DFT results

According to hybrid DFT (HSE06), near-interface oxygen vacancy in a-ZrO2/a-Al2O3 (0.9 Å deep in a-Al2O3, measured from interface 1) (remark: one site in one model; shallow levels aren't counted; includes a wider rearrangement of the stack; a lower structure may be missing) has a stable charge with the Fermi level at the VBM of amorphous ZrO2 of 2 e and a stable charge with the Fermi level at the CBM of amorphous ZrO2 of 0.00 e.